Calculated properties

Task: estimate the r2SCAN+rVV10 result for trisilylamine adsorbed on Ge(100)-(2×1), with one OH and one H on each dimer, and every OH on the same side of the row (coverage 0.78 per nm², reacted: split into Si3NOH9 (with OH from the surface, unbound) and H (on Ge), 1 Si-H bond opened) (remark: not checked against measurements; other products may be lower).
Answer: adsorption energy with surface reaction, referenced to the gas-phase molecule (exothermic negative) -1.61 eV

Task: estimate the harmonic transition-state theory on rev-vdW-DF2 result for the reaction Pt(CH3C(O)CHC(CH2)O)(acac)* → Pt(acac)* + CH3C(O)CHC(CH2)O* on Si-terminated PtSi(011) (axes b < a < c) (acac: acetylacetonate) (remark: this method missed its lab check on barriers).
Answer: base-10 logarithm of the forward reaction rate constant in s⁻¹ at 200 °C 9.4, base-10 logarithm of the forward reaction rate constant in s⁻¹ at 300 °C 10.1, base-10 logarithm of the forward reaction rate constant in s⁻¹ at 400 °C 10.5 and log10 of the reverse rate coefficient in s⁻¹ per surface site at 300 °C, for unit coverages of the reacting species 0.1

Q: What does DD-PBE0 on HSE06 geometries give for the complex formed by a N substitutional on O and an O vacancy in rutile GeO2 (#136) (charge 0, spin 1/2, about C2v symmetry, nucleus: Ge with 6 O at 1.87 to 1.92 Å, 5.33 Å from the atom with the most spin, mean of 4 alike) (remark: this charge is never the stable one; the isotropic part lacks core polarization)?
A: The isotropic ⁷³Ge hyperfine constant is -9.93 MHz and the anisotropic ⁷³Ge hyperfine coupling constant b (A∥ = a + 2b) is -0.11 MHz.

Q: What does r²SCAN give for the 14 O atoms (those within 4 Å of the defect) at an O vacancy (charge +2; the missing O was bonded to 4 Ga; nearest metals Ga at 2.1 Å, Ga at 2.1 Å, Ga at 2.3 Å, Ga at 2.4 Å and Ga at 3.1 Å) in Ga2O3 (amorphous) (remark: not checked against measurements; a learned potential made the glass; without the cell's charged background, about 0.2 eV higher per unit of positive charge)?
A: The site-averaged initial-state O 1s CLBE shift relative to the same sites without the defect is 0.46 eV.

Q: What does LC-ωPBE-D3(BJ)/SMD//B3LYP-D4 give for aqueous In-P scission with HBr as the etching species (In(OH)2(H2O)-PH2 cluster for InP) (microsolvated by 3 additional H2O, c(preassociated etchant) = 1 mol/L, entering ligand first adds to the metal center) (remark: this method missed its lab check; the metal has fewer neighbors than in many solids, so may react far more easily than its film; the metal may hold too few waters; ωB97M-V's barriers on metals are below measured ones)?
A: The ΔG‡ at 25 °C (maximum rise in G from the reactants or any prior minimum) is 78.3 kJ/mol and the log10 of the Eyring rate constant per bond (s⁻¹) at 25 °C and 1 M preassociated etchant is -0.9.

Task: estimate the PBEsol ΔSCF on r2SCAN+rVV10 geometries result for an O atom (bonded to C and Ti, and to Al of the surface; O-C 1.45 Å, O-Ti 1.95 Å, O-surface Al 1.84 Å) of intact adsorbed Ti(OiPr)4 on am-Al2O3 with a surface OH concentration of 7.2 per nm² (θ = 0.45 nm⁻²) (remark: not checked against measurements; one small patch, and a learned potential made the glass; the surface is metastable, as it has a lower form; a bond of the surface opens).
Answer: ΔE_B(O 1s) relative to O bonded to C and Ti in the free TTIP molecule 1.02 eV

Task: estimate the r2SCAN on HSE06 geometries result for a Be substitutional on Si in 3C-SiC (3C polytype, charge 0, spin 1, about C2v symmetry).
Answer: total spin population on the Be atoms 0.11 electrons, total spin population on the C atoms 1.81 electrons and total spin population on the Si atoms 0.07 electrons

Task: estimate the r2SCAN+rVV10 result for the band of the C-C stretch of CH3 bonded to C (mixed with the N-C stretch of CH2 bonded to C and N; rock of CH3 bonded to C; the lower in wavenumber of 2 such; one mode per cell) at the reacting site before the step O-Hf(NEtMe)(OH)2* + H2O → O-Hf(OH)3* + HNEtMe (earlier: Hf(NEtMe)4 binds at O-H and loses NEtMe as HNEtMe, then H2O replaces the grafted group's NEtMe with OH, releasing HNEtMe (twice)) on α-cristobalite SiO2(101) with 4.9 single silanols per nm² (1.6 nm² cell) (remark: not checked against measurements).
Answer: IR band intensity per simulation cell (electric field along the surface normal) 23 km/mol

Task: estimate the binary-encounter-Bethe (BEB) theory on G0W0 levels//ωB97X-D3(BJ) result for gaseous SbClBr (name: bromochloroantimony) (remark: not checked against measurements).
Answer: electron-impact total ionization cross section (TICS) at 70 eV 12.5 Å², electron-impact total ionization cross section (TICS) at 100 eV 11.5 Å², electron-impact total ionization cross section (TICS) at 200 eV 8.49 Å², electron-impact total ionization cross section (TICS) at 500 eV 4.69 Å² and electron-impact total ionization cross section (TICS) at 1000 eV 2.77 Å²

Task: estimate the HSE06 on r2SCAN+rVV10 geometries result for polar orthorhombic (Pca21) ZrO2 with Zn on 3.12% of the cation sites and compensating vacancies on 1.56% of the O sites (clamped to the polar phase's (001) plane at 0% biaxial strain, in its own lowest orientation, one quasi-random Zr31ZnO63 cell) (remark: not checked against measurements).
Answer: calculated E_g (counting any defect levels) 5.04 eV

Task: estimate the PBEsol on rescaled r2SCAN geometries (VASP) result for As_Al at the (111) intrinsic stacking fault in aluminum nitride (AlN) (#216) (net charge 0, measured from its energy on the bulk site) (remark: not checked against measurements; a lower structure may be missing).
Answer: E_seg (hexagonal stacking, 0.3 Å from the fault midplane toward the cation face) 0.145 eV, E_site (hexagonal stacking, 2.2 Å from the fault midplane toward the anion face) 0.147 eV and relative defect energy ΔE at a cubic (k) site 4.7 Å from the fault mid-plane towards the anion-polar face -0.041 eV

Q: What does rev-vdW-DF2 give for the reaction of adsorbed Ir(CH2CHCH2)3 with adsorbed O to give adsorbed Ir(CH2CHCH2)2(CH2CCH2) and adsorbed OH on Ir(111) pre-covered with 5.0 O atoms per nm² (1.61 nm² of surface per periodic cell) (remark: this method missed its lab check on clean surfaces' barriers)?
A: The E_a relative to separately adsorbed reactants is 0.90 eV.

Q: What does RPBE give for the complex formed by a C substitutional on S and a Ti substitutional on Mo in 2H-MoS2 (2H polytype, at the measured lattice, charge 0, Cs symmetry, local vibrational mode: the 2nd highest of 3)?
A: The harmonic vibrational frequency is 579 1/cm.

Q: What does transition-state theory on PBEsol with r2SCAN+rVV10's prefactor give for a single adatom of Zr at a step of type A (square microfacet) on Os(0001) (remark: the same calculation in r2SCAN+rVV10 missed its lab check on barriers)?
A: The hop-over (roll-over) step-descent rate per path at 25 °C is 0.82 s⁻¹, the hop-over (roll-over) step-descent rate per path at 100 °C is 270 s⁻¹, the hop-over (roll-over) step-descent rate per path at 250 °C is 200000 s⁻¹ and the hop-over (roll-over) step-descent rate per path at 400 °C is 7.9e+06 s⁻¹.

Task: estimate the r2SCAN with a full core hole result for an O atom (neighbours In at 2.03 Å (which has 5 O), In at 2.15 Å (5 O), In at 2.28 Å (6 O)) in amorphous phase of InGaZnO4 (270 K/ps quench) (quenched structure 8, no defects, broadening of 1 eV, energy axis shifted so the ZnO peak matches experiment) (remark: such values missed their lab check; a learned potential made the glass).
Answer: onset energy of the oxygen K-edge NEXAFS spectrum at the 0.25 Mb level 530.94 eV, centroid energy of the O K-edge absorption spectrum between 528 and 548 eV 538.28 eV, E_peak (O K-edge XAS, peak 1 of 4) 532.9 eV, energy position of oxygen K-edge XANES peak 2 of 4 537.7 eV, energy of the 3rd of 4 absorption maxima at the oxygen K edge 542.0 eV and photon energy of the 4th of 4 absorption maxima at the oxygen K edge 545.7 eV

Q: What does r²SCAN give for interstitial H near the interface of nitrided SiO2 on Si0.75Ge0.25(110) strained to Si (9.5 Å into the Si0.75Ge0.25 from interface 1, bonded to 2 Si at charge +1, bonded to 1 Si at charge -1) (remark: one site in one model; a metastable level in HSE06; the same calculation in HSE06 missed its lab check)?
A: The (+1/0) charge transition level above the VBM of Si0.75Ge0.25 is 0.43 eV and the (0/-1) charge transition level above the VBM of Si0.75Ge0.25 is 0.17 eV.

Q: What does PBEsol on r2SCAN geometries give for Rh migration by the interstitial mechanism in NbC (Fm-3m) (remark: not checked against measurements; the ideal crystal is unstable in this method)?
A: The migration energy for three-dimensional diffusion is 2.05 eV and the formation energy of the highest transition state for Rh migration, referenced to bulk Rh is 8.93 eV.

Q: What does r2SCAN with half a core hole give for the mean spectrum of 64 random O atoms in amorphous mixed oxide of indium, gallium and zinc in the atomic proportions 3:1:1 (defect-free, 1 eV broadening, energy axis calibrated against the measured ZnO peak) (remark: not checked against measurements; a learned potential made the glass)?
A: The O K-edge absorption intensity at the top of peak 1 of 2 (as a cross section) is 0.93 Mb and the σ_abs at O K-edge peak 2 of 2 is 0.90 Mb.

Q: What does PBEsol at r2SCAN's lattice give for the complex formed by a N substitutional on O and a Sb substitutional on Sn in rutile SnO2 (#136) (charge state 0, Cs symmetry)?
A: The nitrogen–antimony bond distance in the defect center is 1.973 Å.

Task: estimate the RPBE result for an intact Si–N bond close to the Si3N4/polar-face Al0.25Ga0.75N interface (1.1 Å into the amorphous Si3N4 from interface 2, the N face, (000-1), of Al0.25Ga0.75N against Si3N4, total charge 0, reaction: Si-N + H2 → Si-H + H-N) (remark: one path at one site in one model; the bonds that change differ from those named; not checked against measurements).
Answer: barrier for the forward reaction 2.51 eV, E_a,rev 2.07 eV and energy change of the reaction (products minus reactants) 0.44 eV

Q: What does PBEsol on r2SCAN geometries give for Nb_Cu substitutional defect in amorphous Cu50Ta50 (unweighted average over sites) (remark: the same calculation in r2SCAN missed its lab check; a learned potential made the glass; only 1 site gave a value; sites were chosen for an easy hop of the host's atom)?
A: The relative activation energy for vacancy hopping vs Cu (barrier difference less binding) is -0.34 eV.

Q: What does HSE06 ΔSCF on r2SCAN+rVV10 geometries give for an N atom (in C4H13N2OZr; bonded to 2 C and Zr; accepting an H bond from O; one of 2 alike) of the adsorbed product of the step O-Zr(NMe2)3* + H2O → O-Zr(NMe2)2(OH)* + HNMe2 (earlier: Zr(NMe2)4 binds at O-H and loses NMe2 as HNMe2) on hydroxylated hexagonal La2O3(0001), with 10.0 OH per nm² (coverage 0.83 per nm²) (remark: not checked against measurements; one of several forms of this termination; the surface is metastable, as it has a lower form; the product may have lower forms; a little less sure, as it converged slowly)?
A: The ΔE_b(N 1s) vs. gas-phase Zr[N(CH3)2]4 (N bonded to 2 C and Zr) is -1.96 eV.

Q: What does RPBE on rescaled rev-vdW-DF2 geometries give for the Al-terminated Al3Ta(110) surface with one Al atom at 4.0 Å depth replaced by Sc (remark: the same calculation in rev-vdW-DF2 missed its lab check on pure metals)?
A: The substitution energy of Sc for Al relative to bulk Sc and bulk Al is 0.71 eV.

Task: estimate the HSE result for the complex formed by a F substitutional on O and a F substitutional on O in rutile TiO2 (charge +1, spin 1/2, about C1 symmetry, nucleus: O with 3 Ti at 1.86 to 2.02 Å, 2.02 Å from the atom with the most spin) (remark: this charge is never the stable one; the sign means little, as η is near 1).
Answer: ¹⁷O quadrupolar coupling constant C_Q 1.26 MHz and η 0.95

Q: What does ωB97X-D3(BJ) give for gaseous TePhCl⁺ (doublet, cation of: chloro(phenyl)tellurium)?
A: The zero-point energy is 2.518 eV.

Q: What does PBEsol on r2SCAN geometries give for Ru migration by the vacancy mechanism in Mo3Al (Pm-3n) (on Mo's site, paired with a vacancy of Mo) (remark: not checked against measurements)?
A: The solute–vacancy binding enthalpy at 0 K (positive when the pair is bound) is 0.35 eV.

Task: estimate the r²SCAN result for Ga-P co-doped m-Hf0.5Zr0.5O2 (P21/c), 6.25 cat% Ga and 6.25 cat% P (zero stress, one Hf14Zr14Ga2P2O64 special quasirandom structure (SQS)) (remark: not checked against measurements).
Answer: relative energy with respect to the ferroelectric Pca2_1 phase -62.8 meV per formula unit

Task: estimate the optB88-vdW//rev-vdW-DF2 result for the splitting of Al(CH3)3* into Al(CH3)2* and CH3* on the aluminum-terminated (110) face of Al3Ti already carrying 15.0 adsorbed fluorine atoms per square nanometer (1.4 nm² of surface per periodic cell) (remark: the same calculation in rev-vdW-DF2 missed its lab check on clean surfaces' barriers; the surface itself rearranges; the layer rearranges into a lower form than its reference; the layer has a lower arrangement that the search missed; the saddle has no imaginary mode on a rigid slab; may include a further rebuilding of the surface; the saddle is mainly another motion than the bond's breaking).
Answer: reverse activation energy relative to the separately adsorbed products 2.25 eV

Task: estimate the HSE06 on r2SCAN geometries result for an extra Ge atom in amorphous SiOCN with 11% H (mean over cells' lowest sites) (remark: not checked against measurements; the glass is a bond-switching model).
Answer: charge-state transition level (2+/0) referenced to the VBM 1.87 eV

Q: What does HSE give for a V_As–H pair near the Al2O3/In0.5Ga0.5As(001) heterointerface, cation-terminated substrate (2.0 Å inside In0.5Ga0.5As from interface 1, the cation-terminated top In0.5Ga0.5As (001) surface capped by Al2O3) (remark: one site in one model; includes a wider rearrangement of the stack; the passivant doesn't stay bonded at the defect; its depth differs with its charge; not checked against measurements)?
A: The energy gained by binding H, relative to interstitial H 7.3 Å into In0.5Ga0.5As, for E_F at the In0.5Ga0.5As valence-band edge is 0.66 eV.

Q: What does HISS give for a Ge dangling bond (backed by three Ge) with added SH near the interface of Al2O3 on Ge(001) (0.5 Å into the Ge from interface 2, the lower (001) face of Ge against Al2O3) (remark: one site in one model; the site was built around H, so may be tight; a lower structure may be missing; not checked against measurements)?
A: The passivation reaction energy (negative if exothermic) exchanging atoms with orthorhombic S8 and H2 molecules (Fermi level at mid-gap of Ge) is -0.57 eV and the passivation reaction energy ΔE_r (products minus reactants, H2S source, 1/2 H2 by-product, E_F at mid-gap of Ge) is -0.07 eV.

Q: What does HSE06 on r2SCAN geometries give for a Ga atom (neighbours O at 1.84, 1.84, 1.85 and 1.95 Å; H at 1.96 Å; nearest metal Zn at 2.84 Å; 1.96 Å from the defect) at an O vacancy with one H 2.5 Å away (charge 0; as H on metal; the missing O was bonded to 1 Ga and 2 Zn; the metals nearest to the vacant site are Ga at 1.6 Å, Zn at 1.7 Å, Zn at 2.3 Å, Ga at 3.2 Å and Ga at 3.4 Å) in amorphous GaZnO_x (Ga/Zn = 1/1) (remark: a learned potential made the glass; this form is never the stable one in HSE06)?
A: The s-channel spin population in the atom's projector augmented-wave sphere is -0.001 electrons, the atomic p spin population (PAW sphere) is 0.001 electrons and the d spin density integrated over the atom's PAW sphere is 0.003 electrons.